DFT results

When Ba2CaP2 (#14) is calculated with DFT-HSE06, the theoretical energy band gap is 2.2 eV.
We ran DFT-r2SCAN on Ca2ZnGa3 (#187) and found that its density ρ is 4.52 g/cm^3, its energy relative to competing phases is 31 meV per atom, its atomization energy per atom is 2.87 eV/atom and its DOS at EF is 0.43 per eV per atom.
We ran DFT-r2SCAN on the (001) surface plane of NbO(AsO4) (#85) and found that its surface energy σ is 0.4 J m-2.
We ran DFT-r2SCAN on La2Y2O (#123) and found that its total magnetic moment per atom is 0.0 μB per atom.
We ran DFT-r2SCAN on Cu2MnTe3 (#44) and found that its site magnetic moment (max.) is 4.09 μ_B, its μ_0M_s is 0.26 T, its unsigned degree of spin polarisation at EF is 43 % and its E(lowest non-FM order) − E(FM) is 38 meV per magnetic atom.
When BiInTe (Pnma) (temperature: 300, bands: hse06, carriers: holes, doping: 19) is calculated with AMSET without the carriers' screening of phonons (r2SCAN's bands fitted to HSE06's, with spin-orbit coupling), the AMSET-predicted Seebeck coefficient α at nh = 10¹⁹ cm⁻³ and T = 300 K is 258 μV/K, the (S²σ)_max for hole doping (AMSET, T = 300 K) is 9.7 μW/(cm K²), the (S²σ)_max for hole doping along the highest-PF axis (AMSET, T = 300 K) is 24.9 μW/(cm K²), the p-type power factor anisotropy at 300 K (AMSET, best-axis peak over worst-axis value at the same doping) is 54.4 and the p-type zT_max at 300 K for an assumed κ_lat is 0.25.
We ran DFT-r2SCAN on Ti3Co5 (#65) and found that its site magnetic moment (max.) is 1.93 μ_B, its μ_0M_s is 0.59 T, its unsigned degree of spin polarisation at EF is 54 % and its E(lowest non-FM order) − E(FM) is 38 meV per magnetic atom.
We ran Boltzmann equation in PBEsol on ordered Mg0.25Hg0.75S (#121) (temperature: 300) and found that its average phonon thermal conductivity at 300 K from Boltzmann transport with the PBEsol functional is 0.89 W/mK, its phonon thermal conductivity κph in the direction where it is lowest, from the Boltzmann equation with the PBEsol functional at 300 K is 0.88 W/mK, its PBEsol-BTE phonon thermal conductivity anisotropy factor (maximum/minimum) at T = 300 K is 1.03, its mean frequency-normalised phonon broadening at 300 K from Boltzmann transport with the PBEsol functional is 4.47 % and its ratio of off-diagonal to total phonon thermal conductivity at 300 K in a PBEsol BTE calculation is 15.57 %.
When SrGa4O7 (C2/c) (temperature: 300) is calculated with Boltzmann equation in the hybrid HSE06, the HSE06-BTE ⟨κl⟩ at 300 K is 5.39 W/mK, the min. principal κL (300 K, BTE, HSE06) is 4.38 W/mK, the ratio of maximum to minimum directional lattice thermal conductivity at 300 K from the Boltzmann transport equation with HSE06 is 1.59, the average fractional linewidth Γ/ω at T = 300 K from the HSE06 phonon BTE is 1.53 % and the relative coherence contribution to the lattice thermal conductivity at 300 K (BTE, HSE06) is 7.70 %.
When HfSe5 (Cmcm) is calculated with DFT-r2SCAN, the formation energy per atom is -0.8 eV/atom.
We ran r2SCAN+rVV10 on Dy3Cd8 (#166) and found that its elastic shear modulus is 34 GPa and its elastic modulus is 88 GPa.
When Ho3VO6 (#148) is calculated with Boltzmann equation in r2SCAN (remark: without scattering by spins), the max/min LTC anisotropy at 300 K (DFT-r2SCAN + BTE) is 1.01, the smallest eigenvalue of the κL tensor at 300 K (r2SCAN-BTE) is 3.76 W/mK, the r2SCAN BTE lattice thermal conductivity at 300 K, averaged over x, y and z is 3.80 W/mK and the average lattice thermal conductivity at 300 K for a grain size of 20 nm (r2SCAN) is 1.96 W/mK.
We ran DFT-r2SCAN on the (210) surface of Fe13Co3 (Pm-3m) and found that its surface energy σ is 2.7 J m-2.
When ScNbSb (#139) is calculated with PBEsol, harmonic, the minimum PBEsol ω_opt at Γ (< 0 if imaginary) is 97 cm⁻¹, the ω_max(Γ) (PBEsol, no NAC) is 254 cm⁻¹, the lowest phonon frequency at cell-doubling q-points (PBEsol, negative if imaginary) is -43 cm⁻¹, the largest imaginary phonon frequency from PBEsol (shown as negative, 0 if none) is -43 cm⁻¹ and the PBEsol highest phonon frequency ω_max is 254 cm⁻¹.
We ran Meep, on r2SCAN on gamma2-Mn5Al8 (R3m) and found that its contrast of the reticle's dense line/space pattern is 91.1 % and its mask ΔBF between two pitches is 13.3 nm.
We ran DFT-r2SCAN on Cu2CdSiSe3S (#8) and found that its incompressibility is 70 GPa.
When CaGa2Te4 (#66) is calculated with DFT-r2SCAN, the theoretical Eg^dir is 0.82 eV.
When La4Re6O19 (#197) is calculated with DFT-r2SCAN, the total magnetic moment per atom is 0.0 μB per atom.
We ran G0W0@r2SCAN (with r2SCAN's spin-orbit coupling added) on CaGa2P2 (#194) and found that its theoretical G0W0+SOC direct band gap is 1.74 eV and its theoretical difference between the direct and fundamental band gaps (G0W0+SOC) is 0.74 eV.
When V5Si3N (#193) is calculated with DFT-r2SCAN, the incompressibility is 216 GPa.
When Hg2CdS3 (#9) is calculated with DFT-r2SCAN, the r2SCAN λep at a hole doping of 0.1 h⁺/atom is 0.21, the ω_log (r2SCAN, 0.1 holes/atom) is 7.1 meV, the superconducting critical temperature Tc at a hole doping of 0.1 per atom (anisotropic theory, r2SCAN) is 0.0 K and the r2SCAN Tc for p-type doping of 0.1 holes per atom is 0.0 K.
When 6H-perovskite Ba3MgIr2O9 is calculated with Meep, on r2SCAN, the WGP extinction ratio at 248 nm is 5.1 dB and the WGP transmittance at 248 nm is 82 %.
We ran DFT-PBEsol on Sr4Rh3C5 (#12) (wavelength: 555, thickness: 200) and found that its CIE 1976 colour parameter b* is 0.0, its metric chroma (C*) is 2, its planar-surface αs is 59 %, its visible light transmittance of a film 200 nm thick is 0.00 %, its width of the photon-energy range with indefinite permittivity is 0.32 eV and its variation of reflectance R with polarisation at 555 nm is 7 points.
We ran r2SCAN+U, with HSE06's ε∞ on NiWO4 (P2/c) and found that its highest Γ-point phonon frequency including LO–TO splitting is 902 cm⁻¹.
We ran DFT-r2SCAN on the (101) surface plane of LaIr2Al2 (#129) and found that its surface energy σ is 1.6 J m-2.
When Cu4Al (P213) is calculated with DFT-r2SCAN, the incompressibility is 146 GPa.
When ordered ZrGe0.5Si1.5 (#59) is calculated with DFT-r2SCAN, the atomic volume is 17 Å3/atom.
When the (11-1) surface plane of LiTaSiO5 (#14) is calculated with DFT-r2SCAN, the E_vac − E_VBM is 6.3 eV.
When Sc4ZrO (#15) is calculated with DFT-r2SCAN, the atomic volume is 20 Å3/atom.
When Nd2HgO4 (C2/m) (element: O, site: O4) is calculated with the Bethe-Salpeter equation for an X-ray absorption spectrum (on r2SCAN's bands) (remark: at one of O's 4 sites), the σ_abs at the first O K-edge XAS peak (BSE) is 2.03 Mb.
We ran r2SCAN+rVV10 on BaHg2Tl2 (#136) and found that its formation energy per atom is -0.4 eV/atom.
When tetragonal CsN3 is calculated with Boltzmann equation in the hybrid HSE06, the average fractional linewidth Γ/ω at T = 300 K from the HSE06 phonon BTE is 50.84 %.